## monoclinic CCo₂Ge₂Sc₂ [C2/m, no. 12]
r²SCAN results
states at the Fermi level per eV per atom of its element (Sc 3d): 0.66
states at the Fermi level per eV per atom of its element (Co 3d): 0.82
states at the Fermi level per eV per atom of its element (Ge 4s): 0.016
states at the Fermi level per eV per atom of its element (Ge 4p): 0.22
states at the Fermi level per eV per atom of its element (C 2p): 0.22

## monoclinic F₆LuRb₃ [C2/m, no. 12]
r²SCAN results
formation energy: -3.5 eV/atom

## Rb2ReBr2Cl4 [I4/mmm]
r2SCAN+rVV10 results
volume: 28 Å³/atom

## monoclinic Cl₆KTiV [C2/c, no. 15]
r2SCAN+U+rVV10 shifted to the HSE06 gap results
refractive index at long wavelengths: 1.76
electronic permittivity: 3.11
refractive index at 589 nm: 1.85
birefringence at long wavelengths: 0.058
birefringence at 589 nm: 0.162
onset of direct absorption at 1 per μm: 2.33 eV